Simulation summary

Hg6S5Se (space group Pmm2) by PBEsol → bulk modulus 59 GPa
Pd4Al3 (space group Immm) by HSE06 → density of states within about 0.4 eV of the Fermi level 0.293 states/eV per atom
Mn3FeAl4 (space group P4/mmm) by PBEsol+DMFT → largest lasting moment of a d shell in the paramagnet 2.096 μB, largest instantaneous moment of a d shell 2.648 μB
Na2LiTlI4 (space group Cmmm), +1% biaxial strain in the (010) plane, other dimensions held by PBEsol → energy relative to the unstrained cell 0.834 meV/atom, mean in-plane stress, positive in tension 0.433 GPa
MgSc3Cu2 (space group P4/mmm), on the lattice of MgSc3Ru2 by PBEsol → density of states within about 0.2 eV of the Fermi level 0.734 states/eV per atom, Drude plasma energy (mean over directions) 3.909 eV, Drude plasma energy (in the basal plane) 4.197 eV, Drude plasma energy (along c) 3.258 eV, resistivity times mean free path, ρλ (mean over directions) 13.55 10⁻¹⁶ Ω m², resistivity times mean free path, ρλ (in the basal plane) 12.21 10⁻¹⁶ Ω m²
TiIrMgAl (space group F-43m) by SCAN → computed smallest direct gap 1.358 eV
Sr3ZnN2O (space group P4/mmm), fixed Ba3ZnN2O cell by r2SCAN → computed band gap 0.87 eV
Zr2PdN (space group P63/mmc) by HSE06 (remark: doubtful: it includes the strain energy of another functional's geometry) → formation energy -1.18 eV per atom
Al2Ga2GeAs2Se (space group C2) by PBEsol → longitudinal speed of sound in a polycrystal 5.024 km/s, transverse speed of sound in a polycrystal 2.846 km/s, elastic Debye temperature 330.4 K
VTiCN (space group R3m), under an applied pressure of 7.5 GPa by GFN1-xTB (tight binding) → volume 8.5 Å³ per atom
chalcopyrite CdGeP2, (001) in-plane biaxial strain of +1%, no out-of-plane cell relaxation by r2SCAN → lowest optical phonon at the zone centre (negative if imaginary) 65.92 cm⁻¹
TlNaAg2Se2 (space group P-3m1) by r2SCAN (remark: doubtful: the gap is so narrow that the bands may be inverted) → mean electron effective mass 0.05 electron masses
HgAl4As4Se (space group R3m) by optB88-vdW → hole mass (harmonic mean over directions) 0.253 m_e
MgGa2S4 (space group P-42m) by PET-OMat-S (machine-learned potential) → formation energy -0.89 eV per atom
Cu2SnTe3 (space group Imm2) by r²SCAN+SOC → density of states within about 0.2 eV of the Fermi level 0.091 states/eV per atom
Gd3ScO (space group Pm-3m), -1.2% equibiaxial strain in (001) by rMS-RPBEl (remark: not the ground state) → density of states within about 0.2 eV of the Fermi level 0.890 states/eV per atom, spin polarisation near the Fermi level -24.70 %, largest spin moment on one atom 6.988 μB
Rb2PdO2 (space group Cmc21), fixed K2PdO2 cell by HSE06 → computed smallest direct gap 3.239 eV
NbZrAg (space group I4mm) by r2SCAN → density 8.433 g/cm³, mean distance to the nearest neighbour 2.914 Å, lattice constant a 2.914 Å, lattice constant c 13.54 Å, mean distance from the Nb site to its 12 nearest neighbours 2.992 Å
MgZrIrIn (space group F-43m), +3% equibiaxial strain in (001) by PBEsol → lowest optical phonon at the zone centre (negative if imaginary) 121.5 cm⁻¹
PbSn2ZnS4 (space group Cm) by HSE06 → bulk modulus 26 GPa
FeCo4Ge3 (space group P4/mmm) by PET-OMat-S (machine-learned potential) → formation energy -0.06 eV per atom
ZrSn3S7Se (space group R3m), fixed TiSn3S7Se cell by HSE06 → computed band gap 1.35 eV
CsLiZnTe2 (space group P3m1) by SevenNet-l3i5 (machine-learned potential) → volume 33.5 Å³ per atom
Sr2Ni3P4 (space group P-4m2) by PBEsol → resistivity at 300 K 27.7 μΩ cm
SrNiRuSiGe (space group C2221) by vdW-DF-cx → density of states within about 0.4 eV of the Fermi level 0.448 states/eV per atom
In4GaAs4Sb (space group I-4m2) by r2SCAN → computed band gap 0.00 eV
In2Se2BrI (space group Cm) by r²SCAN+D3(BJ) → mean electron effective mass 0.21 electron masses
IrRhPt4Al4 (space group C2/m) by PBEsol → bulk modulus 196 GPa
La2NiO2 (space group I4/mmm) by HSE12 → density of states within about 0.2 eV of the Fermi level 0.210 states/eV per atom, spin polarisation near the Fermi level 7.54 %, largest spin moment on one atom 1.043 μB
Cu2NiSiO4 (space group P2/m), +1.6% uniaxial strain parallel to [001] by r2SCAN → volume 10.0 Å³ per atom
Zr2Cu2Ag2InAl (space group P-4m2) by HSE12s+SOC (remark: doubtful: the k-mesh, or the interpolation on it, may be too coarse) → density of states within about 0.2 eV of the Fermi level 0.336 states/eV per atom
Li2HfP2 (space group P-3m1) by HSE06 → elastic constant C44 56.83 GPa, Poisson's ratio (Hill average) 0.187, longitudinal speed of sound in a polycrystal 5.413 km/s, transverse speed of sound in a polycrystal 3.359 km/s, elastic Debye temperature 431.4 K